We ran r2SCAN on the (10-10) face of Hf2ZrC3 (P-3m1) (11.3 Å slab) (remark: doubtful: it includes the strain energy of another functional's geometry) and found that its γ_surf is 4.21 J/m².